Calculated properties

r2SCAN+U, with HSE06's ε∞ run on SnFeLaCaO₆ (Pc) finished: static permittivity = 22.9